When a La_Hf-v_O pair in hafnon (HfSiO₄) (charge +2, spin 1/2, about C1 symmetry, nucleus: O with 1 Si at 1.65 Å and 2 Hf at 2.10 to 2.88 Å, with the most spin) is calculated with HSE06 (remark: the defect's images may have set the spin's place), the principal ¹⁷O hyperfine value (smallest in size) is 39.8 MHz, the principal ¹⁷O hyperfine value (middle in size) is 40.9 MHz, the principal ¹⁷O hyperfine value (largest in size) is -244 MHz and the core-polarization part of the isotropic ¹⁷O hyperfine coupling is 80.1 MHz. We ran HSE06 on Lu on Hf's site next to Sc on Hf's site in monoclinic HfO2 [P21/c] (charge -1, spin 1/2, about C1 symmetry, nucleus: Hf with 7 O at 2.03 to 2.27 Å, 3.87 Å from the atom with the most spin) (remark: this charge is never the stable one; the isotropic part lacks core polarization) and found that its isotropic ¹⁷⁷Hf hyperfine coupling a is -2.16 MHz and its axial ¹⁷⁷Hf hyperfine coupling b (A∥ = a + 2b) is 0.04 MHz. When an H atom (of a hydroxyl; nearest O at 0.997 and 1.61 Å; its O has Zn at 1.98 Å (which has 4 O), Zn at 2.05 Å (4 O), Zn at 2.08 Å (4 O)) at interstitial H (charge +1; as a hydroxyl; nearest metals Zn at 2.4 Å, Zn at 2.4 Å, Zn at 2.5 Å, Ga at 2.6 Å and Zn at 2.6 Å) in amorphous indium gallium zinc oxide with an atomic ratio of In:Ga:Zn = 1:3:6 is calculated with r²SCAN (remark: such values missed their lab check, which had only other elements; a learned potential made the glass), the quadrupole coupling C_Q of ²H is 0.193 MHz and the field-gradient asymmetry η is 0.02. When a Mo atom (in Cl4Mo; bonded to 4 Cl, and to 3 Ti of the surface) of the adsorbed product of the step MoCl5 → MoCl4* + Cl* on adsorbate-free Ti(0001) (θ = 0.84 nm⁻²) is calculated with r2SCAN ΔSCF on r2SCAN+rVV10 geometries (remark: its lab check passed, but had no case like this; its calibration, in a metal, may not carry over; the product may have lower forms; less sure for a transition metal in a compound), the core-level Mo 3d5/2 binding energy (from the Fermi level, calibrated to one measured line) is 227.33 eV. When substitutional F on the O site in amorphous In-Zn-O (In:Zn = 1:3) (q = +1, F present as a fluoride ion with F–Zn 2.09 Å, F–Zn 2.23 Å, F–In 2.27 Å) is calculated with r²SCAN (remark: a learned potential made the glass), the highest harmonic wavenumber of the defect's atoms, with the host held is 312 cm-1 and the Bader charge of that F is -0.81 e. We ran LAK on r2SCAN geometries on a Ga atom (bonded to 5 O at 1.83 to 2.11 Å) in amorphous indium gallium zinc oxide with an atomic ratio of In:Ga:Zn = 2:3:1 (defect-free quenched configuration #7) (remark: such values missed their lab check; a learned potential made the glass) and found that its quadrupole coupling C_Q of ⁷¹Ga is 13.8 MHz. We ran HSE06 on an Al_Ge-C_Ge pair in Ge (ground-state structure at each charge state q) and found that its relaxation volume (charge -1, Fermi level at the valence band top) is -27.1 Å³, its relaxation volume (charge -1, Fermi level at the conduction band bottom) is -35.2 Å³, its slope of the formation energy with tensile biaxial strain in the (001) plane (charge -1, Fermi level at the valence band top) is 159 meV/% and its slope of the formation energy with tensile strain under uniaxial stress along [110] (charge -1, Fermi level at the valence band top) is 78 meV/%. When the band of the C-H stretch of CH bonded to two C and two Mo (the lower in wavenumber of 2 such; one mode per cell) at the reacting site after the step aniline → NHPh* + H* (aniline dissociates at a bond to H) on adsorbate-free Mo(110) (in-plane cell area of 1.1 nm²) is calculated with rev-vdW-DF2 (remark: such values missed their lab check in r2SCAN+rVV10; the product may have lower forms), the harmonic wavenumber is 2820 cm-1. When the dissociation of adsorbed BHCl into adsorbed BH and Cl on Rh(100) is calculated with RPBE//rev-vdW-DF2 (remark: not checked against measurements), the reaction energy (each species adsorbed separately) is -1.14 eV. We ran LAK with a full core hole on r2SCAN geometries on an O atom (neighbours Ga at 1.86 Å (which has 5 O), In at 2.10 Å (5 O), In at 2.10 Å (5 O); 2.57 Å from the defect) at an O vacancy (charge 0; the missing O was bonded to 3 In and 1 Zn; nearest metals In at 1.4 Å, In at 2.0 Å, In at 2.7 Å, Zn at 2.7 Å and Ga at 3.1 Å) in a-InGaZnO₄ model prepared by cooling at 3 K/ps (1 eV smearing, energy calibration from the experimental ZnO peak position) (remark: such values missed their lab check; a learned potential made the glass; it may ionize in a larger cell) and found that its onset of the O K-edge absorption (where the cross-section reaches 0.25 Mb) is 531.37 eV, its centroid of the O K-edge absorption (over 528 to 548 eV) is 538.54 eV, its peak energy of the O K-edge absorption (1st of 3 peaks) is 534.1 eV, its peak energy of the O K-edge absorption (2nd of 3 peaks) is 536.3 eV and its peak energy of the O K-edge absorption (3rd of 3 peaks) is 538.9 eV. We ran HSE06 on r2SCAN+rVV10 geometries on wurtzite ZnO with hafnium substituted on 2.08% of cation sites and a compensating cation-vacancy concentration of 2.08% of cation sites (fully relaxed, single Zn₄₆HfO₄₈ SQS) (remark: this method missed its lab check) and found that its computed band gap (counting any defect levels) is 2.33 eV. We ran r2SCAN ΔSCF on a Be_In-O_P pair in InP (charge +2, atom: Be with 1 O at 1.50 Å and 2 P at 2.14 Å, part of the defect) (remark: such values missed their lab check, which had only other elements; one k-point can split like atoms by about 0.3 eV) and found that its core-level Be 1s binding-energy shift (relative to Be on In's site at charge -1) is 0.93 eV. We ran HSE06 on r2SCAN geometries on an O atom (bonded to 3 In and 1 Ga; 3.83 Å from the defect) at an O vacancy holding two H (charge +2; as one H on metal and a hydroxyl; the missing O was bonded to 1 In and 2 Zn; nearest metals Zn at 1.9 Å, Zn at 2.0 Å, In at 2.1 Å, In at 3.3 Å and Ga at 3.4 Å) in amorphous indium gallium zinc oxide with an atomic ratio of In:Ga:Zn = 3:1:2 (remark: such values missed their lab check; a learned potential made the glass) and found that its quadrupole coupling C_Q of ¹⁷O is -2.75 MHz. We ran RPBE//rev-vdW-DF2 on TaF adsorbed on F-precovered (8.6 nm⁻²) Al-terminated Al₃Ta(110) (in-plane cell area 1.4 nm²) (remark: the same calculation in rev-vdW-DF2 missed its lab check on clean surfaces; the surface itself rearranges; the layer rearranges into a higher form than its reference, and a lower one may exist) and found that its formation energy (against Ta(s), HF(g) and H2(g)) is 0.85 eV and its change in adsorption energy from the clean surface (positive if weaker) is 1.10 eV. We ran r2SCAN on HSE06 geometries on a Hf_Si-Sn_Si pair in quartz (SiO₂) [P3₂21, trigonal] (charge +1, spin 1/2, about C1 symmetry, nucleus: O with 1 Sn at 2.01 Å and 1 Hf at 2.28 Å, with the most spin) and found that its quadrupole coupling eQVzz/h of ¹⁷O is -12.9 MHz and its net spin on the atom (in its Voronoi cell) is 0.875 electrons. When a surface Zn atom (bonded to 2 F and O, and to Cl of the adsorbate; 1.2 Å below the adsorbate-free surface's top heavy atom) beside reacted SiMe3Cl (split into C3H9Si (on F) and Cl (on Zn)) on wurtzite ZnO(101̄0) fluorinated to 11.9 F/nm² (θ = 0.75 nm⁻²) is calculated with r2SCAN+rVV10 (remark: the surface is metastable, as it has a lower form; other products may be lower), the shortest bond length Zn-F is 1.93 Å, the longest bond length Zn-F is 2.16 Å, the bond length Zn-O is 2.03 Å and the bond length Zn-Cl (to the adsorbate) is 2.33 Å.